Calculations on a C atom (bonded to O and Mo; one of 6 alike) of intact adsorbed Mo(CO)6 on monoclinic HfO₂ (-111) surface after fluorination (18.3 × 10¹⁴ F atoms/cm²) (areal coverage of 0.76 per square nanometer) with r²SCAN+rVV10 (remark: the surface is metastable, as it has a lower form; a bond of the surface opens) yield a bond length C-O of 1.14 Å, a bond length C-Mo of 2.07 Å and a height above the adsorbate-free surface's top heavy atom of 1.8 Å.
Calculations on a C atom (in C5O5W; bonded to O and W; one of 3 alike) of reacted W(CO)6 (split into C5O5W (on Ru) and CO (on Ru)) on Ru(0001), with a quarter layer of O in hcp hollows (2×2) (coverage 0.99 per nm²) with r²SCAN+rVV10 (remark: other products may be lower) yield a bond length C-O of 1.14 Å, a bond length C-W of 2.07 Å and a height above the adsorbate-free surface's top heavy atom of 2.4 Å.
With r²SCAN, we obtain for the Hf_Al-C_O associate in corundum (Al₂O₃) (C1-symmetric defect with net charge +1) a bond length C-O (at the defect) of 1.748 Å and a net spin moment of 0 μB.
Calculations on a C atom (in C4O4W; bonded to O and W, and to Ir of the surface) of reacted W(CO)6 (split into C4O4W (on Ir) and 2 × CO (on Ir)) on bare Ir(111) (coverage 0.98 per nm²) with r²SCAN+rVV10 (remark: other products may be lower) yield a bond length C-O of 1.18 Å, a bond length C-W of 2.21 Å, a bond length C-Ir (to the surface) of 1.99 Å and a height above the adsorbate-free surface's top heavy atom of 2.2 Å.
With r²SCAN+rVV10, we obtain for a C atom (bonded to O and 2 C) of intact adsorbed acetylacetone (enol) on bare C54-TiSi2(001) (coverage 0.64 per nm²) (remark: the thin slab distorts; the surface is metastable, as it has a lower form) a bond length C-O of 1.32 Å, a shortest bond length C-C of 1.35 Å, a longest bond length C-C of 1.50 Å and a height above the adsorbate-free surface's top heavy atom of 3.0 Å.
Calculations on a C atom (bonded to O and Mo, and to Ni of the surface) of intact adsorbed Mo(CO)6 on pristine (010) facet of Pnma NiSi (smallest lattice constant b) (areal coverage of 0.89 per square nanometer) with r²SCAN+rVV10 (remark: the thin slab distorts; the surface is metastable, as it has a lower form; at best metastable, as a reacted form is lower; a bond of the surface opens) yield a bond length C-O of 1.26 Å, a bond length C-Mo of 2.13 Å, a bond length C-Ni (to the surface) of 1.84 Å and a height above the adsorbate-free surface's top heavy atom of 1.5 Å.
Calculations on a C atom (bonded to O and Mo; one of 5 alike) of intact adsorbed Mo(CO)6 on 0.5 ML O(3-fold hollow)/Mo(110)-(2×1) (areal coverage of 0.89 per square nanometer) with r²SCAN+rVV10 (remark: at best metastable, as a reacted form is lower) yield a bond length C-O of 1.14 Å, a bond length C-Mo of 2.07 Å and a height above the adsorbate-free surface's top heavy atom of 2.5 Å.
With RPBE at r²SCAN's lattice, we obtain for the point defect Cᵢ in low quartz (SiO₂) (C1-symmetric defect with net charge -2) a bond length C-O (at the defect) of 1.458 Å.
With r²SCAN+rVV10, we obtain for a C atom (in C5CrO5; bonded to O and Cr, and to 2 Ru and Al of the surface; one of 2 alike) of reacted Cr(CO)6 (split into C5CrO5 (on Al and Ru) and CO (on Al and Ru)) on bare RuAl(110) surface (areal coverage of 1.00 per square nanometer) (remark: other products may be lower) a bond length C-O of 1.24 Å, a bond length C-Cr of 1.97 Å, a shortest bond length C-Ru (to the surface) of 2.19 Å, a longest bond length C-Ru (to the surface) of 2.21 Å, a bond length C-Al (to the surface) of 2.21 Å and a height above the adsorbate-free surface's top heavy atom of 1.6 Å.
With r²SCAN+rVV10, we obtain for a C atom (in C5O5W; bonded to O and W; one of 4 alike) of reacted W(CO)6 (split into C5O5W (on Al and Ni) and CO (on Ni)) on bare NiAl(110) surface (areal coverage of 1.08 per square nanometer) (remark: other products may be lower) a bond length C-O of 1.15 Å, a bond length C-W of 2.05 Å and a height above the adsorbate-free surface's top heavy atom of 2.7 Å.
With r²SCAN+rVV10, we obtain for a C atom (bonded to O and Cr, and to Si of the surface) of intact adsorbed Cr(CO)6 on clean Si(100)-p(2×2) with buckled dimers (areal coverage of 0.85 per square nanometer) a bond length C-O of 1.31 Å, a bond length C-Cr of 2.01 Å, a bond length C-Si (to the surface) of 1.96 Å and a height above the adsorbate-free surface's top heavy atom of 1.3 Å.
Calculations on C on O's site next to Sn on Ga's site in β-Ga2O3 (C2/m) (charge +1, at a 3-fold site of O and a 6-fold site of Ga, Cs symmetry) with RPBE at r²SCAN's lattice yield a bond length C-O (at the defect) of 1.561 Å.
Calculations on a C atom (in C5O5W; bonded to O and W; one of 2 alike) of the adsorbed product of the step W(CO)5* → W(CO)4* + CO* (earlier: W(CO)6 dissociates at its bond to CO) on clean Rh(111) surface (areal coverage of 1.01 per square nanometer) with r²SCAN+rVV10 (remark: the product may have lower forms) yield a bond length C-O of 1.15 Å, a bond length C-W of 2.04 Å and a height above the adsorbate-free surface's top heavy atom of 2.9 Å.
Calculations on a C atom (bonded to O and 3 C; one of 4 alike) of gaseous tetrakis(tert-butoxo)hafnium (Hf(OtBu)4) (free molecule) with r²SCAN+rVV10 yield a bond length C-O of 1.41 Å and a bond length C-C of 1.53 Å.
With r²SCAN+rVV10, we obtain for a C atom (bonded to O and 2 C, and to O of the surface) of intact adsorbed acetylacetone (enol) on hydroxylated monoclinic ZrO2(-111), with 4.5 bridging OH per nm² (coverage 0.75 per nm²) (remark: at best metastable, as a reacted form is lower; a bond of the surface opens) a bond length C-O of 1.38 Å, a shortest bond length C-C of 1.51 Å, a longest bond length C-C of 1.52 Å, a bond length C-O (to the surface) of 1.50 Å and a height above the adsorbate-free surface's top heavy atom of 1.3 Å.